DFT results

compound & space group & case & functional & remark & result \\
\hline
intermetallic MgNbOsGa & F-43m, no. 216 & (110) facet, 19.9 Å thin film & MACE-MPA-0 (machine-learned potential) & - & specific surface energy 1.56 J m⁻² \\
MgHf2C (magnesium hafnium carbide) & R3m, no. 160 & B at the C position (BC), 1 out of 7 & r²SCAN+SOC & - & near-Fermi-level density of states (DOS, window half-width ≈ 0.4 eV) 0.602 states/eV per atom \\
intermetallic Ta7Mo & I4/mmm, no. 139 & - & PBEsol & - & incompressibility 215 GPa \\
CaMnAsH & P4/nmm & (100) surface, 7.6 Å film & PBEsol & - & near-Fermi-level density of states (DOS, window half-width ≈ 0.2 eV) 0.561 states/eV per atom; near-E_F spin polarization -34.85 %; largest atomic spin magnetic moment 2.821 Bohr magnetons \\
MgZn4SeS4 & Cm & - & r2SCAN & - & hole conductivity effective mass (directional harmonic mean) 0.457 m0 \\
intermetallic LaGa3Al & I4mm, no. 107 & (100) facet, 11.2 Å thin film & HSEsol & doubtful: it includes the strain energy of another functional's geometry & specific surface energy 0.76 J m⁻² \\
Cd4Hg2Se3Te3 & P3m1 & neutral Cd vacancy (site 3 of 4), 36-atom cell & r2SCAN & - & average outward displacement of the defect's nearest neighbors -0.065 angstrom; maximum host-atom displacement 0.169 angstrom \\
intermetallic Hf3Zn2In & P4/mmm, no. 123 & (101) facet, 11.7 Å thin film & HSEsol & - & electron work function 4.05 eV \\
AgSbTe2 & P-3m1 & - & BEEF-vdW & - & near-Fermi-level density of states (DOS, window half-width ≈ 0.4 eV) 0.503 states/eV per atom \\
intermetallic Rh3Co7 & P-6m2, no. 187 & Ru at the Co position (RuCo) (site 2 of 4), 14.3% Ru doping & WC & - & near-Fermi-level density of states (DOS, window half-width ≈ 0.4 eV) 1.237 states/eV per atom; near-E_F spin polarization -10.78 %; total magnetic moment per cell 11.19 Bohr magnetons; largest atomic spin magnetic moment 1.837 Bohr magnetons \\
intermetallic AgInSn2 & P4/mmm, no. 123 & (110) facet, 7.0 Å thin film & HSE06 & - & near-Fermi-level density of states (DOS, window half-width ≈ 0.2 eV) 0.304 states/eV per atom \\
Ti3Ta2Ge3 (titanium tantalum germanide) & P63/mcm, no. 193 & neutral Ge vacancy (VGe), pure-element reservoirs, 32-atom supercell & mBEEF & doubtful: it includes the strain energy of another functional's geometry & E_f 3.75 eV \\